{"compound": "Sc3Y2GaN6", "space_group": "R3", "method": "GW (G0W0 from PBE)", "calculated VBM–CBM gap [eV]": 2.44}
{"compound": "molybdenum rhenium selenide MoReSe4", "system": "two-dimensional (2D) nanosheet", "method": "rev-vdW-DF2", "calculated VBM–CBM gap [eV]": 0.00}
{"compound": "LiZnP", "space_group": "F-43m", "system": "+1% biaxial strain in the (001) plane", "method": "GW (G0W0 from PBE)", "calculated VBM–CBM gap [eV]": 1.74, "lab value": "unstrained LiZnP (half-Heusler, F-43m): band gap 2.04 eV"}
{"compound": "cubic lithium magnesium fluoride Li6MgF8", "space_group": "Fm-3m", "system": "(110) plane strained biaxially by +2%, remaining dimensions unchanged", "method": "PBEsol+D3", "calculated VBM–CBM gap [eV]": 8.05}
{"compound": "BaSrTi2O6", "space_group": "Fm-3m", "method": "B3LYP", "calculated VBM–CBM gap [eV]": 3.62, "lab value": "Ba0.5Sr0.5TiO3 (alloy, Pm-3m): optical gap 3.05 eV (film, spin-coated at 5500 rpm on Si(100), annealed 850 C, reflectance Tauc plot)"}
{"compound": "trigonal TaMoSe3Te", "space_group": "P3m1", "system": "ε_[1-100] = -0.5%, uniaxial", "method": "rev-vdW-DF2", "calculated VBM–CBM gap [eV]": 0.00}
{"compound": "trigonal cadmium zinc telluride CdZnTe2", "space_group": "P3m1", "system": "(0001) biaxial strain, ε = -0.8%", "method": "HSE06", "calculated VBM–CBM gap [eV]": 1.47}
{"compound": "half-Heusler HfNiSn", "space_group": "F-43m", "method": "PBE", "calculated VBM–CBM gap [eV]": 0.37, "lab value": "band gap 0.22 eV (half-Heusler, approximate, undoped)"}